{"formula": "rhombohedral ordered Hf0.75Zr0.25C", "sg": "No. 166", "case": "uniaxial ε_[0001] = -2.25%, ε_⊥ = 0", "xc": "PBEsol", "calculated E_gap [eV]": 0.00}
{"formula": "LuAu2B2C", "sg": "I4/mmm", "xc": "PBEsol", "N(E) within ~0.2 eV of E_F [states/eV per atom]": 0.225, "Drude plasma energy ħω_p averaged over directions [eV]": 5.057, "intraband plasma frequency ω_p (E ∥ ab) [eV]": 5.246, "intraband plasma frequency ω_p (E ∥ c) [eV]": 4.656, "direction-averaged ρλ [10⁻¹⁶ Ω m²]": 15.40, "ρ_0λ within the basal plane [10⁻¹⁶ Ω m²]": 14.02}
{"formula": "hexagonal MoReSe4", "sg": "No. 187", "xc": "PBE+D3(BJ)", "volumetric mass density [g cm⁻³]": 8.527, "mean nearest-neighbour distance [Å]": 2.527, "a-axis length [Å]": 3.262, "lattice constant c [Å]": 12.64, "average distance from the Mo site to its 6 nearest neighbors [Å]": 2.527}
{"formula": "SrBiS2F", "sg": "P4/nmm", "xc": "LDA", "remark": "doubtful: it includes the strain energy of another functional's geometry", "ΔE_f [eV per atom]": -1.96}